Calculated properties

* BaMgBiH [No. 156]: PBEsol calculated max. energy gap near E_F 1.208 eV, calculated HOMO-LUMO gap 1.208 eV
* PtPd2Ag3 [No. 164], point defect Cu_{Pd} (next to 6 Ag and 6 Pd), doped with 25% copper: r²SCAN (remark: doubtful) average DOS within approximately ±0.4 eV of the Fermi level 0.442 states/eV per atom
* wolframite-type ScTaO4, vanadium replacing scandium, 1 in every 4 substituted: r²SCAN energy of substitution 3.44 eV
* SnTe2(0001) [No. 164], film thickness 5.7 Å: MS-PBEl E_vac − E_CBM 5.38 eV
* UPdIn [P31m], neutral In vacancy, 27-atom cell, from the pure elements: rVV10 (remark: doubtful: it includes the strain energy of another functional's geometry) E_f 1.92 eV
* TaV5Ni2 [No. 115]: RPA@r2SCAN ΔE_f -0.11 eV/atom
* Fe5Co6Al(001) [No. 71], film thickness 11.9 Å: PBEsol WF 5.06 eV
* BaSrZrTiO6 [F-43m]: PBEsol+U bulk modulus B 166 GPa
* Ni3Cu3Sn2 [No. 47], point defect Au_{Cu} (next to 2 Cu, 6 Ni and 4 Sn), 1 in every 12 substituted: PBEsol lattice parameter a 3.768 Å, length of lattice vector b 3.800 Å, c-axis lattice parameter 7.391 Å, mean dopant–neighbour distance over the 12 closest atoms 2.710 Å, relative change in volume per atom 1.571 %
* MnB3 [No. 12]: MACE-MPA-0 (machine-learned potential) Voigt–Reuss–Hill shear modulus 174.1 GPa, Hill-averaged Young's modulus 427.5 GPa, Poisson's ratio (Voigt–Reuss–Hill average) 0.228, v_L (polycrystal) 9.884 km/s, polycrystalline transverse sound velocity 5.866 km/s, θ_D from the mean sound velocity 1003 K
* Ba2MgMoO6 [Fm-3m], Cl substituting for O, 1 in 24: MS0 (remark: doubtful: the moment doesn't fit the electron count, so bands are partly filled on this k-mesh) net μ_spin per cell 0.538 μB, largest local magnetic moment (spin contribution) 0.197 μB
* SnSi6 [C2/m]: HSE06 calculated HOMO-LUMO gap 0.161 eV